DFT results

optB88-vdW//rev-vdW-DF2 gives the reaction CH2CHCHCH* + O* → CH2CHCCH* + OH* on Ru(10-15) (remark: the same calculation in rev-vdW-DF2 missed its lab check) an activation barrier from the separately adsorbed reactants of 1.53 eV.
RPBE//rev-vdW-DF2 predicts that HCOOH* + Cl* → HCOO* + HCl* on Mo(110) (8.0 Cl/nm² precoverage) (1.12 nm² cell) (remark: the layer rearranges into a higher form than its reference, and a lower one may exist; the barrier may be far too high, as the path may not begin at the reactant's lowest pose) has an activation barrier from the separately adsorbed reactants of 0.66 eV.
r2SCAN+rVV10//rev-vdW-DF2 gives the reaction Rh(EtCp)(CO)2* + H* → Rh(CO)2* + EtCpH* on Rh(111) (EtCpH: 1-ethylcyclopentadiene) (remark: the same calculation in rev-vdW-DF2 missed its lab check; the path may rise further; only an estimate, as no saddle converged; the slab's lower magnetic state isn't used) an activation barrier from the separately adsorbed reactants of 1.13 eV.